First-principles data

We ran r2SCAN+rVV10 on the reaction Ge-Ge + HF → Ge-F + H-Ge of one molecule with one Ge-Ge bond in amorphous GeSe (at one 2.62 Å bond picked for a low transition state, with the attacked Ge bonded to 2 Se and 2 Ge, and the leaving Ge to 1 Se and 2 Ge at angles of 81° and 101° to the bond) (remark: this method missed its lab check on reaction energies; a learned potential made the glass; other bonds change too) and found that its ΔrG at 25 °C and gas partial pressures of 1 bar each is 0.99 eV, its ΔrG at 400 °C and gas partial pressures of 1 bar each is 1.54 eV and its ΔrG at 900 °C and gas partial pressures of 1 bar each is 2.23 eV.
We ran r2SCAN+rVV10 on the reaction In-O + H2S → In-SH + H-O of one molecule with one In-O bond in amorphous In2O3 (at one 2.36 Å bond picked for a low transition state, with the attacked In bonded to 6 O, and the leaving O to 4 In at angles of 93°, 93° and 134° to the bond) (remark: this method missed its lab check on reaction energies; a learned potential made the glass; other bonds change too; the search is unsure in glasses with a metal; the molecule falls apart with no barrier) and found that its ΔrG at 25 °C and gas partial pressures of 1 bar each is 2.07 eV, its ΔrG at 400 °C and gas partial pressures of 1 bar each is 2.75 eV and its ΔrG at 900 °C and gas partial pressures of 1 bar each is 3.60 eV.
When the reaction Al-O + H2 → Al-H + H-O of one molecule with one Al-O bond in amorphous Al3O3N (at one 1.84 Å bond picked as typical, with the attacked Al bonded to 3 O and 1 N, and the leaving O to 3 Al at angles of 112° and 141° to the bond) is calculated with r2SCAN+rVV10 (remark: this method missed its lab check on reaction energies; a learned potential made the glass; other bonds change too; the search is unsure in glasses with a metal; the molecule falls apart with no barrier), the ΔrG at 25 °C and gas partial pressures of 1 bar each is 2.50 eV, the ΔrG at 400 °C and gas partial pressures of 1 bar each is 3.02 eV and the ΔrG at 900 °C and gas partial pressures of 1 bar each is 3.73 eV.
When the reaction Si-O + HCl → Si-Cl + H-O of one molecule with one Si-O bond in Al2SiO5 (amorphous) (for one 1.6 Å Si–O bond chosen for a low-energy transition state, attacked Si bonded to 4 O, leaving O bonded to 1 Si and 1 Al with a bond angle of 115°) is calculated with r2SCAN+rVV10 (remark: this method missed its lab check on reaction energies; a learned potential made the glass; other bonds change too; the search is unsure in glasses with a metal; the molecule falls apart with no barrier; the attacked bond doesn't fully break), the ΔrG at 25 °C and gas partial pressures of 1 bar each is 0.97 eV, the ΔrG at 400 °C and gas partial pressures of 1 bar each is 1.55 eV and the ΔrG at 900 °C and gas partial pressures of 1 bar each is 2.30 eV.